Simulation summary

alpha-aluminium oxide in R-3c, rhombohedral, Ge_Al–Ge_Al center, charge -1, spin 1/2, about C1 symmetry, nucleus: Al with 6 O at 1.82 to 1.99 Å, 2.85 Å from the atom with the most spin
functional: DD-PBE0 on HSE06 geometries
remark: this charge is never the stable one
²⁷Al nuclear quadrupole coupling constant (NQCC): 3.27 MHz
Voronoi spin population of the atom: -0.002 electrons

AlN (aluminium nitride), point defect Ru_Al, charge -2, spin 3/2, about C3v symmetry, nucleus: Al with 4 N at 1.88 to 1.89 Å, 5.23 Å from the atom with the most spin
functional: DD-PBE0 on HSE06 geometries
²⁷Al nuclear quadrupole coupling constant (NQCC): -0.28 MHz
Voronoi spin population of the atom: 0.002 electrons